The reaction Si-H + NH3 → Si-NH2 + H2 of one molecule with one Si-H bond in Si-rich a-SiN:H with 13 at.% H (Si52N56H16 model) (at one 1.48 Å bond picked as typical, with the attacked Si bonded to H at 1.48, N at 1.75, N at 1.77 and Si at 2.41 Å, and the leaving H to 1 Si) was studied in r2SCAN+rVV10 (remark: the glass is a bond-switching model), where its zero-point vibrational energy (ZPVE) correction to the saddle-point energy relative to the free molecule and the gas-free glass equals -0.03 eV.
The reaction Si-O + HCl → Si-Cl + H-O of one molecule with one Si-O bond in a-Hf2Si2O5N2 (at one 1.61 Å bond picked for a low transition state, with the attacked Si bonded to 3 O and 1 N, and the leaving O to 2 Si at an angle of 176° to the bond) was studied in r2SCAN+rVV10 (remark: a learned potential made the glass; the attacked bond doesn't fully break; a higher saddle may lie on the way), where its zero-point vibrational energy (ZPVE) correction to the saddle-point energy relative to the free molecule and the gas-free glass equals 0.00 eV.
Within r2SCAN+rVV10, the reaction Si-O + HBr → Si-Br + H-O of one molecule with one Si-O bond in amorphous SiO_x (x = 1.75) in a supercell of composition Si40O70 (at one 1.63 Å bond picked as typical, with the attacked Si bonded to 3 O and 1 Si, and the leaving O to 2 Si at an angle of 147° to the bond) (remark: the glass is a bond-switching model; the attacked bond doesn't fully break; a higher saddle may lie on the way) is found to have a zero-point vibrational energy (ZPVE) correction to the saddle-point energy relative to the free molecule and the gas-free glass of 0.00 eV.
The reaction Si-O + HBr → Si-Br + H-O of one molecule with one Si-O bond in a-Si4O5N2 (at one 1.61 Å bond picked as typical, with the attacked Si bonded to 3 O and 1 N, and the leaving O to 2 Si at an angle of 149° to the bond) was studied in r2SCAN+rVV10 (remark: a learned potential made the glass; the attacked bond doesn't fully break), where its zero-point vibrational energy (ZPVE) correction to the saddle-point energy relative to the free molecule and the gas-free glass equals 0.14 eV and its ZPE correction to ΔE_rxn (relative to the separated gas molecule and glass) equals 0.15 eV.
The reaction Hf-O + H2 → Hf-H + H-O of one molecule with one Hf-O bond in amorphous HfAl2O5 (at one 2.11 Å bond picked as typical, with the attacked Hf bonded to 8 O, and the leaving O to 2 Al and 1 Hf at angles of 106° and 113° to the bond) was studied in r2SCAN+rVV10 (remark: a learned potential made the glass; other bonds change too; the attacked bond doesn't fully break), where its zero-point vibrational energy (ZPVE) correction to the saddle-point energy relative to the free molecule and the gas-free glass equals 0.19 eV and its ZPE correction to ΔE_rxn (relative to the separated gas molecule and glass) equals 0.27 eV.
The reaction Si-O + CH3OH → Si-OCH3 + H-O of one molecule with one Si-O bond in a-HfSiO4 (at one 1.6 Å bond picked for a low transition state, with the attacked Si bonded to 4 O, and the leaving O to 1 Si and 1 Hf at an angle of 151° to the bond) was studied in r2SCAN+rVV10 (remark: a learned potential made the glass; the attacked bond doesn't fully break), where its zero-point vibrational energy (ZPVE) correction to the saddle-point energy relative to the free molecule and the gas-free glass equals -0.03 eV.
The reaction Se-Se + CH3OH → Se-OCH3 + H-Se of one molecule with one Se-Se bond in a-GeSe2 (at one 2.38 Å bond picked for a low transition state, with the attacked Se bonded to 1 Ge and 1 Se, and the leaving Se to 1 Ge and 1 Se at an angle of 96° to the bond) was studied in r2SCAN+rVV10 (remark: a learned potential made the glass; a higher saddle may lie on the way; counted from a lower form of the glass), where its zero-point vibrational energy (ZPVE) correction to the saddle-point energy relative to the free molecule and the gas-free glass equals -0.10 eV.
The reaction Si-O + HBr → Si-Br + H-O of one molecule with one Si-O bond in SiO2 glass of ordinary density modelled by the bond-switching method (at one 1.62 Å bond picked for a low transition state, with the attacked Si bonded to 4 O, and the leaving O to 2 Si at an angle of 122° to the bond) was studied in r2SCAN+rVV10 (remark: the glass is a bond-switching model; rough, as the saddle's unstable mode wasn't resolved; the attacked bond doesn't fully break), where its zero-point vibrational energy (ZPVE) correction to the saddle-point energy relative to the free molecule and the gas-free glass equals 0.03 eV.
The reaction Ti-O + H2S → Ti-SH + H-O of one molecule with one Ti-O bond in a-TiO2 (at one 1.88 Å bond picked for a low transition state, with the attacked Ti bonded to 6 O, and the leaving O to 3 Ti at angles of 94° and 131° to the bond) was studied in r2SCAN+rVV10 (remark: a learned potential made the glass; other bonds change too; the attacked bond doesn't fully break; includes a lasting rearrangement of the glass; a higher saddle may lie on the way), where its zero-point vibrational energy (ZPVE) correction to the saddle-point energy relative to the free molecule and the gas-free glass equals 0.01 eV.
Within r2SCAN+rVV10, the reaction La-O + H2 → La-H + H-O of one molecule with one La-O bond in a-La2O3 (at one 2.31 Å bond picked as typical, with the attacked La bonded to 5 O, and the leaving O to 4 La at angles of 98°, 103° and 124° to the bond) (remark: a learned potential made the glass; other bonds change too; the attacked bond doesn't fully break) is found to have a zero-point vibrational energy (ZPVE) correction to the saddle-point energy relative to the free molecule and the gas-free glass of 0.14 eV and a ZPE correction to ΔE_rxn (relative to the separated gas molecule and glass) of 0.21 eV.